First-principles data

a substrate-free HfO2 film with a thickness of 6 cation layers, cut parallel to the (001) plane of the polar Pca21 crystal (polar axis ∥ c, H2O coverage of 2 per 26 Å² cell on each face, face signs from as-cut P) was studied in PBEsol on r2SCAN+rVV10 geometries (remark: not checked against measurements; the film left that phase as it relaxed, and what it became depends on the search; sensitive to the arrangement of H), where its vacuum level at the polarization's positive face minus that at its negative face equals -0.45 eV.
a free-standing (001) film of 6 cation layers cut from polar orthorhombic (Pca21) Hf0.5Zr0.5O2 (polar axis c, Hf and Zr in alternate planes, with 1 × (O replaced by 2 Cl) on each face per 26 Å² cell, faces named by its polarization as cut) was studied in r2SCAN on r2SCAN+rVV10 geometries (remark: not checked against measurements; the film left that phase as it relaxed, and what it became depends on the search), where its vacuum level at the polarization's positive face minus that at its negative face equals -0.19 eV.
Within LDA on r2SCAN+rVV10 geometries, a substrate-free ZrO2 film with a thickness of 5 cation layers, cut parallel to the (111) plane of the polar Pca21 crystal (c-axis polarization, substitution of 2 F for one O on both sides of the slab (4 per side, cell area 46 Å²)) (remark: not checked against measurements) is found to have a vacuum level at the polarization's positive face minus that at its negative face of -0.35 eV.